Formula & System & Functional & Remark & Ionization energy at the positive polar face [eV] & Ionization potential of the negatively polarized surface [eV] & χ (P⁺ surface) [eV] & Depth of the conduction band minimum below the vacuum level of the negative polar face [eV] & Computed energy band gap (counting any surface states) [eV] \\
\hline
free-standing HfO₂ slab (parent phase: polar orthorhombic Pca21, orientation: (011), cation layers: 8) & polar axis: c, cell area: 37 Å², adsorbed H₂O: 2 per face, H⁺ moved from positive to negative face: 1 & r²SCAN+rVV10 & not checked against measurements; sensitive to the arrangement of H; the k-mesh can miss a band edge & 7.19 & 5.81 & 2.48 & 1.11 & 4.70 \\
free-standing ZrO₂ slab (parent phase: polar orthorhombic Pca21, orientation: (101), cation layers: 8) & polar c axis, 3 O adsorbed as peroxide per 37 Å² cell on each surface & one-shot HSE06 on r²SCAN+rVV10 orbitals and geometries & not checked against measurements; the k-mesh can miss a band edge & 6.18 & 8.13 & 3.06 & 5.01 & 3.12 \\